Calculations on MoFe4(101) (I4/m) (7.9 Å film) with optPBE-vdW (remark: doubtful) yield a work function φ of 4.4 eV.

With DFT-r2SCAN, we obtain for Zn substituting for Al in V7Al (R-3m) (1 in 4) a substitution energy of 0.7 eV.

Calculations on a Ra dopant on a Rb site (5-fold site) in RbSO2H (C2/m) (1 in 8) with DFT-HSE06 yield a unit-cell parameter a of 10.28 Å, a cell length b of 5.916 Å, a c-axis lattice parameter of 12.41 Å and a relative change in volume per atom of 0.254 %.

Calculations on BaCaTe4(100) (P4/nbm) (6.9 Å film) with r2SCAN+D3(BJ)-ATM yield a VBM depth below vacuum of 5.3 eV.